germanium, Al(Ge)-Oᵢ complex, at the measured lattice, charge -1, Cs symmetry by DFT-PBEsol -> d(Al–O) at the defect (64-atom host supercell, 1 k-point) 1.713 Å